{"compound": "rocksalt MgO", "system": "gallium–sodium defect pair (Ga(Mg)–Na(Mg)), charge -1, spin 1/2, about C2v symmetry, nucleus: Mg with 6 O at 2.03 to 2.12 Å, 4.31 Å from the atom with the most spin, mean of 2 alike", "method": "PBEsol on HSE06 geometries", "remark": "this charge is never the stable one; the isotropic part lacks core polarization", "isotropic ²⁵Mg hyperfine coupling a [MHz]": -8.94, "axial ²⁵Mg hyperfine coupling b (A∥ = a + 2b) [MHz]": -0.28}